Computed values

crystal	symmetry	system	method	result
chalcopyrite BeGeAs₂	-	-	HSE06	Nv*K* for holes (HSE06) 1.3; mh* in the lightest direction (HSE06) 0.34 m0; mh* in the heaviest direction (HSE06) 0.37 m0; smallest HSE06-calculated vertical energy distance from the hole band to the next band near the VB edge 0.03 eV; assured hole complexity factor calculated with the HSE06 hybrid functional 1.3; assured m*_DOS,h (HSE06) 0.41 m0
Ca₂₃PdSn₄O₃₂	Cmmm	-	r2SCANh	calculated band gap Eg 2.62 eV
GdSbI6	R3	-	r2SCAN+rVV10	volume per atom 42.2 Å3/atom
BaGa₂As₂	P2₁/c	(121) surface plane	r2SCAN+rVV10	VBM depth below vacuum 3.91 eV